* WNbS₄ (space group #10): r2SCAN+D3(BJ) (remark: doubtful: the cell and its end members may not have kept one structure) energy of mixing from NbS2 and WS2 in the P-3m1 structure 1.070 meV/atom